Computed values

| crystal | space group | case | theory | remark | result |
|---|---|---|---|---|---|
| non-crystalline Y2O3 | - | one N2 molecule | r²SCAN on r²SCAN+rVV10 geometries | not checked against measurements; a learned potential made the glass; in some cells the gas is partly an ion, which semilocal DFT favours, or a lower path may be missing, or one of the path's saddles is unconfirmed, so the barrier may be too low | overall permeation barrier along the optimal minimum-energy path (MEP) through the glass, referenced to the isolated gas species (5-cell median) 3.63 eV |
| amorphous Si3N4 surface with F and NH densities of 4.3 and 4.3 nm⁻², respectively | - | surface N atom (bonded to H and 2 Si, and to Hf of the adsorbate; 0.7 Å below the adsorbate-free surface's top heavy atom) beside intact adsorbed Hf(NMe2)4, 0.86 nm⁻² coverage | r²SCAN+rVV10 | one small patch, and a learned potential made the glass; the surface is metastable, as it has a lower form | bonded N–H distance 1.03 Å; d_min(N–Si) 1.75 Å; largest bonded N–Si distance 1.82 Å; interatomic distance of the N-Hf bond (substrate to adsorbate) 2.37 Å |
| zinc-blende cadmium telluride | F-43m, #216 | As incorporated on the Te sublattice complexed with Cl incorporated on the Te sublattice, charge 0, atom: As with 4 Cd at 2.54 to 2.60 Å, part of the defect | r²SCAN ΔSCF | such values missed their lab check | As 3d binding energy minus that of arsenic substituting for tellurium in charge state -1 0.37 eV; As 3d BE shift due to initial-state effects, relative to the As-on-Te defect at q = -1 0.35 eV; final-state relaxation contribution to the As 3d BE shift (reference: As on the Te sublattice at charge -1) 0.02 eV |
| amorphous Ga2O3 | - | Ga atom (bonded to 4 O; 3.05 Å from the defect) at an O vacancy holding one H (charge +1; as H on metal; the missing O was bonded to 3 Ga; nearest metals Ga at 1.9 Å, Ga at 2.1 Å, Ga at 2.1 Å, Ga at 3.0 Å and Ga at 3.2 Å) | HSE06 on r²SCAN geometries | such values missed their lab check; a learned potential made the glass | ⁷¹Ga C_Q -23.0 MHz |
| thermal ALD of Cu on Cu(111) from Cu(P(CH3)3)Cp, then N2O | - | doses: 10 Pa for 2 s then 100 Pa for 10 s, with 5 s purges | a mean-field microkinetic model on RPBE//rev-vdW-DF2 (worse than guessing on published processes) | this model missed its lab check; the precursor already loosens a ligand as it lands; the model has no sink for the precursor's carbon, so any that stays limits growth; saturation is unsure, as dense layers rebuild the surface; no growth of Cu; that may be false, as this functional puts deposition too far uphill | net growth per cycle (GPC) of Cu at 100 °C 0.00 atoms/nm²; net growth per cycle (GPC) of Cu at 200 °C 0.00 atoms/nm²; net growth per cycle (GPC) of Cu at 300 °C 0.00 atoms/nm²; net growth per cycle (GPC) of Cu at 400 °C 0.0062 atoms/nm² |
| Y in place of Hf at the 180° domain wall on (010) in polar orthorhombic (Pca21) Hf0.5Zr0.5O2 | - | with the tetragonal pattern kept and the polar layers in register, cations ordered in planes that alternate along c, at -1% biaxial strain across the polar axis, charge -1, defect at (0, 0, 0) of the non-polar parent's cell, one defect per 53 Å² of wall, wall moving with oxygen staying in its cation tetrahedron | PBEsol on r²SCAN+rVV10 geometries | not checked against measurements | ΔE‡ for motion of the undefected domain wall, same area of wall 0.080 eV |
| amorphous In-Ga-Zn oxide (In:Ga:Zn = 1:3:6) | - | O atom (neighbours Zn at 1.95 Å (which has 4 O), Zn at 1.96 Å (4 O), Zn at 2.01 Å (4 O), Zn at 2.11 Å (4 O); 2.0 Å from the defect) at an O vacancy (charge +2; the missing O was bonded to 1 Ga and 3 Zn; nearest metals Zn at 2.0 Å, Zn at 2.1 Å, Zn at 2.1 Å, Ga at 2.5 Å and Zn at 3.2 Å) | r2SCAN meta-GGA | such values missed their lab check; a learned potential made the glass | nuclear quadrupole coupling constant C_Q of ¹⁷O 1.82 MHz; η (EFG) 0.47 |
| oxidation of the Si-Si bond in the silicon cluster model SiHF2-SiH3 by aqueous H2O2/NH3 | - | 3 more H2O in the explicit shell, preassociated etchant at 1 mol/L, alternative to the lowest route, oxidation via several elementary steps | ωB97M-V/SMD//B3LYP-D4 | this method missed its lab check | effective activation Gibbs energy at 25 °C (maximum rise above the lowest preceding minimum, reactants included) 32.3 kJ mol⁻¹ |
| amorphous SiO2 surface model (OH coverage = 4.1 nm⁻²) | - | band of the torsion of CH3 bonded to C (one mode per cell) at the reacting site after the step O-H* + SiMe3(NEt2) → O-SiMe2(NEt2)* + CH4, supercell cross-section 1.5 nm² | r²SCAN+rVV10 | one small patch, and a learned potential made the glass; the product may have lower forms; less sure, as it couples to atoms that were held | fraction of the band's vibrational character from the assigned motion 72 % |
| ferroelectric LN | - | Cl incorporated on the O sublattice | HSE06 hybrid DFT | the host's gap is unsure; this method missed its lab check | transition level ε(+/0) measured down from the CBM 0.59 eV |
| GaAl7N8 | Cm, #8 | Re incorporated on the Al sublattice, alloy with ordered site occupancy, 4b crystallographic site with 4 adjacent nitrogen atoms, 1.89 Å away on average | r2SCAN meta-GGA | - | minimum Re–N interatomic distance in charge state +4 1.82 Å; displacement of Re from the lattice site in charge state +4 0.04 Å; minimum Re–N interatomic distance in charge state +3 1.87 Å; displacement of Re from the lattice site in charge state +3 0.06 Å; minimum Re–N interatomic distance in charge state +2 1.92 Å; displacement of Re from the lattice site in charge state +2 0.08 Å |
| hydroxylated m-ZrO2(001) (7.5 μ-OH per nm²) | - | band of the bend of OH bonded to two Zr (mixed with the antisymmetric Zr-O stretch of OH bonded to two Zr; symmetric Zr-O stretch of OH bonded to two Zr; the 4th highest in wavenumber of 4 such; 5 modes per cell), supercell cross-section 1.1 nm² | HSE06-D3(BJ) | not checked against measurements; less sure, as it couples to atoms that were held | absolute IR intensity A per cell (E-field perpendicular to the surface) 13 km/mol |
| N-on-O substitutional defect near the amorphous HfO2/amorphous InGa3Zn2O8 heterointerface | - | at a depth of 1.1 Å in amorphous HfO2 from interface 1, 3-fold coordinated by Hf | TASK | one site in one model; includes a wider rearrangement of the stack; not converged with the cell's size; the same calculation in HSE06 missed its lab check | thermodynamic transition level ε(+5/+4) relative to the valence band maximum of amorphous InGa3Zn2O8 1.43 eV; thermodynamic transition level ε(+4/-1) relative to the valence band maximum of amorphous InGa3Zn2O8 1.57 eV |
| adsorbate-free rutile-type GeO2(110) | - | ordered monolayer of the carboxylic acid C5H10O2 (R-COOH → RCOO* + H*, R = butyl, H* on a surface anion) | r²SCAN+rVV10 on rev-vdW-DF2 geometries | not checked against measurements; sensitive to the slab's thickness; a small difference, which magnifies errors | ΔE per added molecule (2.80 → 3.74 molecules/nm², ΔE < 0 favorable) -1.6 eV |
| gaseous MoFCl3 | - | name: trichlorofluoromolybdenum | binary-encounter-Bethe (BEB) theory on G0W0 levels//ωB97X-D3(BJ) | not checked against measurements | total cross section for ionization by electron impact at 70 eV 15.7 Å²; total cross section for ionization by electron impact at 100 eV 15.3 Å²; total cross section for ionization by electron impact at 200 eV 12.3 Å²; total cross section for ionization by electron impact at 500 eV 7.26 Å²; total cross section for ionization by electron impact at 1000 eV 4.42 Å² |
| the reactant complex of the gas-phase oxidative addition Ru(C6H6) + SiHCl3 → RuH(SiCl3)(C6H6) | - | triplet | ωB97M-V//ωB97X-D3(BJ) (ωB97X-V for some structures) | not checked against measurements | relative enthalpy at 298 K (vs. separated reactants) -15.8 kJ mol⁻¹ |